A Ga atom (bonded to 5 O; 3.58 Å from the defect) at interstitial H (charge -1; as a hydroxyl; nearest metals Ga at 2.3 Å, Ga at 2.5 Å, Ga at 2.6 Å, Ga at 2.9 Å and Ga at 3.2 Å) in amorphous Ga2O3 was studied in r2SCAN (remark: not checked against measurements; a learned potential made the glass; metals trap two of the electrons, and in HSE06 such forms are almost never as stable as charge +1; includes a lasting rearrangement of the glass; without the cell's charged background, about 0.2 eV higher per unit of positive charge; with the core hole its sign may differ), where its initial-state Ga 1s binding-energy shift (relative to its element's mean in the defect-free film) equals -0.37 eV and its initial-state Ga 1s binding-energy shift (relative to the same atom without the defect) equals -0.59 eV.
Within r2SCAN, a Ga atom (neighbours O at 1.81, 1.87 and 1.93 Å; H at 1.56 Å; nearest metal Zn at 2.87 Å; 1.56 Å from the defect) at an O vacancy holding one H (charge +1; as H on metal; the missing O was bonded to 1 In, 1 Ga and 1 Zn; nearest metals Ga at 1.9 Å, Zn at 2.3 Å, In at 2.6 Å, Zn at 3.0 Å and In at 3.5 Å) in amorphous In-Ga-Zn oxide (In:Ga:Zn = 4:2:3) (remark: not checked against measurements; a learned potential made the glass; without the cell's charged background, about 0.2 eV higher per unit of positive charge; with the core hole its sign may differ) is found to have an initial-state Ga 1s binding-energy shift (relative to its element's mean in the defect-free film) of 0.33 eV and an initial-state Ga 1s binding-energy shift (relative to the same atom without the defect) of 0.33 eV.
A Ga atom (bonded to 4 O; 3.55 Å from the defect) (the higher in shift of 2 such) at interstitial H (charge +1; as a hydroxyl; nearest metals Zn at 2.4 Å, In at 2.7 Å, Zn at 2.9 Å, Ga at 3.0 Å and Zn at 3.0 Å) in a-InGaZnO4 model prepared by cooling at 3 K/ps was studied in r2SCAN (remark: not checked against measurements; a learned potential made the glass; includes a lasting rearrangement of the glass; without the cell's charged background, about 0.2 eV higher per unit of positive charge; with the core hole its sign may differ), where its initial-state Ga 1s binding-energy shift (relative to its element's mean in the defect-free film) equals -0.08 eV and its initial-state Ga 1s binding-energy shift (relative to the same atom without the defect) equals -0.05 eV.
A Ga atom (bonded to 5 O; 3.50 Å from the defect) (the lower in shift of 2 such) at an O vacancy (charge 0; the missing O was bonded to 1 In and 2 Ga; nearest metals Ga at 1.5 Å, Ga at 1.5 Å, In at 2.3 Å, Ga at 2.7 Å and Ga at 3.5 Å) in amorphous 2:3:1 indium-gallium-zinc oxide was studied in r2SCAN (remark: not checked against measurements; a learned potential made the glass; with the core hole its sign may differ), where its initial-state Ga 1s binding-energy shift (relative to its element's mean in the defect-free film) equals -0.16 eV and its initial-state Ga 1s binding-energy shift (relative to the same atom without the defect) equals 0.37 eV.